First-principles data

formula  space group  method  remark  E_f [eV atom⁻¹]
In2Sb2S3Te3  #10  BEEF-vdW  -  -0.3
Fe6TaTi5  #71  SevenNet-l3i5 (machine-learned potential)  -  -0.4
GaNi6Ta  #123  PBEsol  -  -0.4
KBrCl6  #12  BEEF-vdW  doubtful: it includes the strain energy of another functional's geometry  -0.6
Ni5Pt3  #119  PET-OMat-S (machine-learned potential)  -  -0.1
Cs3RbO8  C2  HSE06  doubtful: it includes the strain energy of another functional's geometry  -0.5
W2Se3Te  R3m  LDA  doubtful: it includes the strain energy of another functional's geometry  -0.3
MgHg2O3  #36  SevenNet-l3i5 (machine-learned potential)  -  -1.0
Ga2NiHf6  #189  PET-OMat-S (machine-learned potential)  -  -0.4
SnIn2Nb5  #139  SevenNet-l3i5 (machine-learned potential)  -  0.0
NiRuGe2Si2  #166  RPA@r2SCAN  -  -0.1
RhV5Si2  #115  TM  doubtful: it includes the strain energy of another functional's geometry  -0.6
MoLa2MgO6  #148  mBEEF  doubtful: it includes the strain energy of another functional's geometry  -3.1
Zn2HgMg2Te5  #119  r2SCAN-L  doubtful: it includes the strain energy of another functional's geometry  -0.6
CuMo  #51  PET-OMAD-S (machine-learned potential)  -  0.2
3R-MoSSe  R3m  rev-vdW-DF2  -  -0.9
ZrCu2Cs2Te4  #21  PET-OMat-S (machine-learned potential)  -  -0.8
CaLa2O4  Fd-3m  MACE-MPA-0+D3(BJ) (machine-learned potential)  -  -3.4
CaCs2ClI3  #71  r2SCAN  -  -2.1
Ga2La4O  #139  r2SCAN  -  -1.2
LaAg2Ga2  I4/mmm  PET-OMat-S (machine-learned potential)  -  -0.4
Tl3AlSn4  Cmmm  r2SCAN  -  0.1
Si9C7  #156  PET-OMAD-S (machine-learned potential)  doubtful: it includes the strain energy of another functional's geometry  0.4
NiCoMnV  #47  SevenNet-0 (machine-learned potential)  doubtful: it relaxed to a cell whose proportions differ from the given one's by over 8%  -0.1
Nb2TiHfSe2Te6  #1  HSE06+D3(BJ)  doubtful: it includes the strain energy of another functional's geometry  -0.7
LiMgRbTe2  #119  TM  -  -1.1
LTO NiLa2O4  -  LDA  doubtful: it includes the strain energy of another functional's geometry  -2.9
Al2SnO4  #63  r2SCAN  -  -2.4
Al3GaBP5  #160  HSE06  doubtful: it includes the strain energy of another functional's geometry  -0.5
SnPbMg2Se4  #25  LDA  doubtful: it includes the strain energy of another functional's geometry  -0.8
Zr3LiO6  #8  r2SCAN  -  -3.4
Pt6Hf2C  #225  vdW-DF-cx  doubtful: it includes the strain energy of another functional's geometry  -0.4